Calculated properties

formula & symmetry & system & method & result \\
\hline
tetragonal Ge₃O₄ & P4₂/mbc & evaluated at temperature T = 600 K & r2SCAN & cubic-to-harmonic force ratio in percent at classical thermal displacements 19; percent of heat-carrying phonon scattering due to four-phonon processes 8; Wigner coherence term as a percentage of total κL 13 \\
monoclinic Sr₂Zn₂As₃ & C2/m & - & r2SCAN & εs 18.7 \\